AgBiIn₂NiSb (space group No. 5), at 8 GPa by DFT-LDA => near-Fermi-level density of states (DOS, window half-width ≈ 0.2 eV) 0.445 states/eV per atom
RuZr₂ (space group No. 139) by vdW-DF-cx => near-Fermi-level density of states (DOS, window half-width ≈ 0.2 eV) 0.933 states/eV per atom, Fermi-surface average of vF 3.463 10⁵ m/s, direction-averaged Drude plasma frequency 4.658 eV, ħω_p,ab 5.233 eV, ħω_p,c 3.213 eV, directionally averaged resistivity–mean free path product 9.636 10⁻¹⁶ Ω m²
InSnSr (space group No. 186), at the lattice parameters of SrHgSn by DFT-LDA => near-Fermi-level density of states (DOS, window half-width ≈ 0.2 eV) 0.740 states/eV per atom
Cu₄LiTi (space group No. 216), at the lattice parameters of LiZrCu₄ by GGA-PBEsol => near-Fermi-level density of states (DOS, window half-width ≈ 0.2 eV) 0.787 states/eV per atom